{"formula": "cesium lanthanum sulfide CsLaS₂", "sg": "R-3m, #166", "case": "with +2% equibiaxial strain parallel to (0001) in the ordered crystal's frame", "xc": "DFT (PBEsol)", "a-axis length [Å]": 4.368, "c [Å]": 23.44, "expt.": "unstrained CsLaS2 (α-NaFeO2 type, R-3m): a = 4.306, c = 24.08 Å (X-ray diffraction)"}
{"formula": "tantalum niobium tungsten carbide TaNbWC₃", "sg": "Imm2, #44", "case": "(010) face, slab thickness = 8.9 Å", "xc": "RPBE", "electronic density of states near the Fermi level (within about 0.2 eV) [states/eV per atom]": 0.618}